Task: estimate the r2SCAN result for γ′-Ni3Al (space group Pm-3m).
Answer: Bader partial charge averaged over Ni sites -0.68 e and Bader partial charge averaged over Al sites 2.05 e

Task: estimate the r2SCAN result for ErBi2O4Cl (space group P4/mmm).
Answer: electron density-of-states effective mass 0.29 m_0, CB effective density of states at 300 K 4e+18 cm^-3, energy separation to the next conduction band 2.29 eV, mh 1.0 m_0, DOS effective mass m*_DOS (holes) 2.0 m_0 and effective density of states in the valence band at 300 K 6.9e+19 cm^-3

Task: estimate the r2SCAN result for AuIn5 (space group C2/m, #12).
Answer: Bader partial charge averaged over Au sites -0.88 e and Bader partial charge averaged over In sites 0.18 e

Q: What does r2SCAN give for K2LiBP2O8 (space group P21/c, #14)?
A: The K/μ is 1.68, the compressional wave velocity is 6.12 km s⁻¹, the transverse sound velocity is 3.53 km s⁻¹, the average acoustic velocity is 3.91 km s⁻¹, the Debye characteristic temperature is 497 K and the minimum lattice thermal conductivity is 1.3 W/(m·K).